Computed values

HSE run on tetragonal Hf₂CrSi₂ (space group P4/mbm), (100) surface, film thickness 12.8 Å (remark: doubtful) finished: electron work function = 3.69 eV
r²SCAN run on hexagonal RuCo₃ (space group P6̄m2), (112̄0) surface, film thickness 7.7 Å (remark: doubtful: it includes the strain energy of another functional's geometry) finished: surface energy γ = 2.38 J m-2
r2SCAN+rVV10 run on RuNi4 (space group I4/m), (110) surface, 7.9 Å film finished: electron work function = 4.70 eV
GGA-PBEsol run on trigonal InAlAsSb (space group P3m1), neutral Al antisite on the Sb site, 36 atoms per supercell, pure elements as reference (remark: doubtful) finished: formation energy = 2.19 eV
MACE-MPA-0 (machine-learned potential) run on tetragonal GaSn₂Sb (space group I4̄2d) finished: lowest optical phonon frequency at Γ (imaginary shown as negative) = 41.34 cm-1
r2SCAN+SOC run on L12 TiPt3 (space group Pm-3m), Y substituting for Ti, 1 in 8 finished: mean density of states in a window of roughly ±0.4 eV centred on E_F = 0.444 states/eV per atom
GGA-PBEsol run on cubic MnNi₃S₄ (space group P4̄3m), N-for-S substitution, 1 of 16 replaced finished: mean density of states in a window of roughly ±0.4 eV centred on E_F = 0.590 states/eV per atom
r²SCAN run on tetragonal CdZn₂O₃ (space group I4̄m2) finished: mean atomic volume = 13.1 Å3/atom
DFT-LDA run on trigonal Zn₃S₂Se (space group P3m1), As-for-Se substitution, 1 of 4 replaced (remark: doubtful: the moment doesn't fit the electron count, so bands are partly filled on this k-mesh) finished: net spin magnetization integrated over the cell = 0.556 μB, largest on-site spin moment = 0.227 μB
GAM run on ZnGa2SnN4 (space group Pmm2) finished: mean atomic volume = 13.3 Å3/atom
r2SCAN+D3(BJ)-ATM run on AsSe2, neutral Se vacancy (next to 1 As) in a sheet, 30-atom cell (remark: doubtful) finished: EA = 3.94 eV
PBEsol+SOC run on tetragonal Cs₈In₄SeCl₁₉ (space group I4/mmm) finished: largest on-site spin moment = 0.465 μB, magnitude of the largest atomic orbital magnetic moment = 0.420 μB
GGA-PBEsol run on tetragonal HfZrO₄ (space group I4₁/a), neutral O-site vacancy, 24 atoms per supercell, pure elements as reference finished: formation energy = 6.11 eV
rVV10 run on monoclinic MnV₂S₆ (space group C2/m), ultrathin sheet, 1L (remark: doubtful) finished: formation enthalpy = -0.79 eV atom⁻¹
BLYP run on trigonal MgZnMo₂N₄ (space group P3̄m1), neutral N-site vacancy (next to 3 Mg and 3 Mo), 32-atom host supercell (remark: doubtful) finished: net spin magnetization integrated over the cell = 0.441 μB, largest on-site spin moment = 0.135 μB
PET-MAD-S 1.6 (machine-learned potential) run on hexagonal CaAg₆Ga₄ (space group P6̄m2) finished: bulk modulus B_0 = 74 GPa
GGA-PBEsol run on hexagonal NiSn (space group P6₃/mmc), (101̄0) surface, film thickness 13.6 Å finished: electron work function = 4.23 eV
r2SCAN+SOC run on tetragonal IrCuZnGa (space group I4̄m2) finished: mean density of states in a window of roughly ±0.2 eV centred on E_F = 0.306 states/eV per atom, average band velocity magnitude at E_F = 7.096 10⁵ m/s
HISS run on NiAs-type ScTe (space group P63/mmc), Mn substituting for Sc, 1 in 18 (remark: doubtful) finished: net spin magnetization integrated over the cell = 4 μB
HSE run on trigonal SrZn₂F₆ (space group P3̄1m), neutral F-site vacancy, 27 atoms per supercell, pure elements as reference (remark: doubtful: it includes the strain energy of another functional's geometry) finished: formation energy = 5.77 eV
HISS run on cubic Mg₈SiSn₃ (space group Pm3̄m), (111) surface, film thickness 7.7 Å finished: EA = 2.75 eV
HSE run on monoclinic Pd₂Au₃Sn₂ (space group C2/m), (001) surface, film thickness 7.7 Å (remark: doubtful: it includes the strain energy of another functional's geometry) finished: surface energy γ = 1.00 J m-2
TASK run on tetragonal CdZn₂SeTe₂ (space group I4̄m2) finished: calculated direct band gap = 2.079 eV
vdW-DF3-opt1 run on Cu3SbSe4 (space group I-42m), Nb substituting for Sb, 1 in 4 (remark: doubtful: it includes the strain energy of another functional's geometry) finished: ΔE_sub = -1.15 eV